First-principles data

Formula, Functional, TS Ni···C distance (bond cleavage) [Å], Magnitude of the TS imaginary frequency with the slab atoms held fixed [1/cm], "Q_ads^TS (Bader, net) [e]", Zero-point energy correction to the forward activation energy [eV]
reaction Ni(CH3CH(CH2)CH3)Cl* → NiCl* + CH3CH(CH2)CH3* on Al/Ni-terminated NiAl(110), rev-vdW-DF2, 2.88, 92, -1.65, -0.04